Computed values

Compound & Space group & Case & Method & Average Bader charge of 4 As atoms 2.5 Å from the defect center [e] & Average Bader charge of 12 Ga atoms 4.0 Å from the defect center [e] \\
\hline
zinc blende GaAs & F$\bar{4}$3m & Ti replacing Ga, q = +1 & r2SCAN & -0.86 & 0.67 \\